Calculations on a N dopant on a C site (NC) in triclinic SrBa₃C₆ in P1, No. 1 with a hydrogen-like model (on r2SCAN+rVV10's band mass) (remark: a hydrogen-like estimate) yield a dopant donor ionization energy EC − ED of 0.04 eV and a depth ΔE of the deepest defect level from the closer of Ec and Ev of 0.04 eV. Calculations on a La dopant on a Ba site (LaBa) in K2NiF4-type ZrBa₂O₄ with r2SCAN, against HSE06's band edges (remark: with a trapped carrier that spread in a larger cell) yield a dopant donor ionization energy EC − ED of 0.02 eV and a depth ΔE of the deepest defect level from the closer of Ec and Ev of 0.02 eV. With a hydrogen-like model (on r2SCAN's band mass), we obtain for a P dopant on a Si site (PSi) in monoclinic Ge₅Si₆₇As₆ in Cm, No. 8 (remark: a hydrogen-like estimate) a dopant donor ionization energy EC − ED of 0.03 eV and a depth ΔE of the deepest defect level from the closer of Ec and Ev of 0.03 eV. Calculations on an O dopant on a N site (ON) in tetragonal InZn₂SbN₄ in I4̄, No. 82 with a hydrogen-like model (on r2SCAN+rVV10's band mass) (remark: a hydrogen-like estimate) yield a dopant donor ionization energy EC − ED of 0.01 eV and a depth ΔE of the deepest defect level from the closer of Ec and Ev of 0.01 eV.